Calculated properties

compound, space group, method, result
rhombohedral Ni4SrAs2, R-3m, DFT-r2SCAN, surface energy of the most stable facet and termination 1.14 J/m^2; WF of the most easily formed facet in its most stable termination 2.60 eV
orthorhombic CdAg2GeS4 (100), Pna21, DFT-r2SCAN, IP 5.94 eV
orthorhombic MgDyRbSe3, Cmcm, r2SCAN+rVV10, crystallographic density Dx 4.83 g/cm³; formation energy with respect to competing phases 39 meV/atom
orthorhombic Ni3LaGe2, Imma, DFT-r2SCAN, calculated band gap 0.00 eV